Simulation summary

strontium disilicide (space group P-3m1, trigonal) was studied in r²SCAN+rVV10, where its ρ_calc equals 3.43 g/cm^3, its energy above the convex hull of competing phases equals 5 meV atom⁻¹, its energy of cohesion equals 4.30 eV/atom and its electronic density of states at the Fermi level N(EF) equals 0.18 per eV per atom. Measurements on SrSi2 (cubic, P4332) find a density of 3.35 g/cm³.
Within r2SCAN, the (1 1 2) surface of Mo3W5 (space group P4/mmm, tetragonal) is found to have a surface energy of 3.64 J m⁻².
The (110) surface of MgCdGe2P4 (space group I-4) was studied in band alignment in G0W0 (on r²SCAN's bands), where its G0W0 ionization potential of the most stable surface equals 6.13 eV.
HfSr4O6 (space group R-3c, rhombohedral) was studied in an optimally tuned hybrid (PBE-based), where its optimally tuned αSR equals 26.5 % and its Wannier spread Ω of the orbital used for tuning equals 1.34 Å².
Ti3HfC4 (space group Cmmm, orthorhombic) was studied in r2SCAN, where its net magnetization equals 0.00 Bohr magnetons per atom.
Within HSE06, a neutral O vacancy in AcGaO3 (space group Pm-3m) (O-rich) is found to have a ΔEf of 5.41 eV.
The (1 0 -1) surface of calcium metagermanate (space group C2/c, monoclinic) was studied in r2SCAN, where its CBM depth below vacuum (semi-local functional) equals 3.80 eV and its IE (semilocal DFT) equals 7.78 eV.
orthorhombic yttrium tungstate was studied in HSE06, where its calculated bandgap equals 6.22 eV.
Within r2SCAN, ZrAg2Cs2Te4 (space group C222, orthorhombic) is found to have an ε_elec from r2SCAN of 5.69.
Within r²SCANh, In16Zn7CuO32 (space group P-43m, cubic) is found to have an atomic volume of 12.6 A^3/atom.
Cr2PtO8 (space group C2/m, monoclinic) was studied in r²SCAN+rVV10, where its G-modulus equals 25 GPa and its modulus of elasticity equals 61 GPa.
Within PBEsol, Ta2TiC3 (space group Immm, orthorhombic) is found to have an E_f of -0.81 eV/atom.
Within r2SCAN, Fe3Mn5 (space group Cmmm, orthorhombic) is found to have an atomic volume of 12.7 A^3/atom.
Ruddlesden-Popper Ti2Ca3O7 was studied in PBE0, where its E_f equals -3.25 eV/atom. In the lab, it shows a formation enthalpy of -3.412 eV/atom (298 K).
Within r2SCAN, W2YCsO8 (space group C2/c, monoclinic) is found to have an ε_elec from r2SCAN of 4.23.
NbCuO3F (space group P-1, triclinic) was studied in r²SCAN+rVV10, where its G-modulus equals 46 GPa and its modulus of elasticity equals 120 GPa.
Within the study of doping limits (r²SCAN+rVV10, against HSE06's band edges), ZnBa2Se3 (space group Pnma, orthorhombic) is found to have an n-type doping limit below the conduction band minimum of 0.32 eV, a p-type doping limit above the VBM of -0.14 eV and a larger of the doping-limit offsets EC − E_lim(n) and E_lim(p) − EV of 0.32 eV.
The (1 0 -1) surface of Fe2ZrP12 (space group C2/c, monoclinic) was studied in r2SCAN, where its adsorption energy of the undissociated NH3 molecule with the r²SCAN meta-GGA equals -0.82 eV.
Within r²SCAN+rVV10, Hf5Pt (space group P4/mmm) is found to have a G-modulus of 48 GPa and a modulus of elasticity of 128 GPa.
SnCu2Tl2S4 (space group Ibam, orthorhombic) was studied in r²SCAN+rVV10, where its net magnetization equals 0.00 Bohr magnetons per atom.
Within r2SCAN, AcPdSi (space group P63/mmc) is found to have an atomic volume of 24.2 A^3/atom.
The (1 1 0) surface of GaY3C (space group Pm-3m, cubic) was studied in r2SCAN, where its surface energy equals 1.27 J m⁻².
orthorhombic scandium tungstate was studied in HSE06, where its calculated direct gap Eg^dir equals 5.85 eV, its ρ_calc equals 4.37 g/cm^3 and its energy above the convex hull of competing phases equals -56 meV atom⁻¹. When Sc2W3O12 (Pbcn) is measured, the density is 4440 kg/m³.
Within r2SCAN, the (10-10) surface of FeMn5 (space group P-3m1, trigonal) is found to have a surface energy of 2.00 J m⁻².